Simulation summary

| compound | space group | theory | remark | result |
|---|---|---|---|---|
| Gd(OH)2Br | P21/m | HSE06 | - | calculated min. direct gap 5.30 eV |
| U3O8(OH)2 | P-1 | HSE06 | - | calculated min. direct gap 4.07 eV; calculated energy gap including spin-orbit interaction 3.64 eV; calculated Eg^dir (with SOC) 3.75 eV |
| Li4CaCu3F12 | Im-3 | r2SCAN+U | - | calculated min. direct gap 4.01 eV |
| Ca2Zn2P3 | C2/m | HSE06 | - | calculated min. direct gap 1.03 eV; calculated energy gap including spin-orbit interaction 0.98 eV |
| C6H3Br3O2 | P212121 | HSE06 | - | calculated min. direct gap 4.20 eV; calculated energy gap including spin-orbit interaction 4.19 eV |
| La2LuRhO6 (lanthanum lutetium rhodium oxide) | P21/c | HSE06 | - | calculated min. direct gap 3.82 eV; calculated energy gap including spin-orbit interaction 3.69 eV |
| RbLaSi(CN2)4 | I-4 | r²SCAN | - | calculated min. direct gap 4.66 eV |
| CaBeSbH | P3m1 | HSE06 | - | calculated min. direct gap 2.50 eV; calculated energy gap including spin-orbit interaction 1.66 eV; calculated Eg^dir (with SOC) 2.28 eV |
| CoCO3 | Pnma | HSE06 | - | calculated min. direct gap 4.78 eV |
| C17H15BrO2S | P-1 | HSE06 | - | calculated min. direct gap 3.58 eV; calculated energy gap including spin-orbit interaction 3.55 eV |
| SrCa2I6 (strontium calcium iodide) | C2/m | HSE06 | - | calculated min. direct gap 4.68 eV; calculated energy gap including spin-orbit interaction 4.21 eV; calculated Eg^dir (with SOC) 4.40 eV |
| K3LaPu2Se6 (potassium lanthanum plutonium selenide) | C2/m | HSE06 | - | calculated min. direct gap 2.56 eV |
| ZnCoGeO4 | Cmcm | HSE06 | - | calculated min. direct gap 2.84 eV |
| RbLaCdS3 (rubidium lanthanum cadmium sulfide) | Cmcm | HSE06 | - | calculated min. direct gap 3.51 eV; calculated energy gap including spin-orbit interaction 3.49 eV |
| Zn3InAlSe6 (zinc indium aluminum selenide) | R3 | HSE06 | - | calculated min. direct gap 2.35 eV; calculated energy gap including spin-orbit interaction 2.27 eV |
| CsRhF6 | R-3 | HSE06 | - | calculated min. direct gap 2.07 eV |
| Tb5O4(SeO3)2Cl3 | C2/m | r²SCAN | 4f levels left out | calculated min. direct gap 4.49 eV |
| Ba2LuCrO6 | Fm-3m | HSE06 | - | calculated min. direct gap 1.81 eV |
| C9H14CuF3O3S | P-1 | HSE06 | - | calculated min. direct gap 5.68 eV; calculated energy gap including spin-orbit interaction 5.60 eV |
| Cs2TlRuOF5 | I4mm | HSE06 | - | calculated min. direct gap 3.32 eV |
| Ce2SbS5Br | P21/c | r²SCAN | - | calculated min. direct gap 0.79 eV; calculated energy gap including spin-orbit interaction 0.73 eV |
| CuSc5S8 (copper scandium sulfide) | F-43m | r²SCAN | - | calculated min. direct gap 1.23 eV |
| BaCuCm2O5 | P4/mbm | r2SCAN+U | - | calculated min. direct gap 1.71 eV; calculated energy gap including spin-orbit interaction 1.30 eV |
| Sr(ClO4)2·9H2O | Cmcm | HSE06 | - | calculated min. direct gap 7.54 eV; calculated energy gap including spin-orbit interaction 7.52 eV |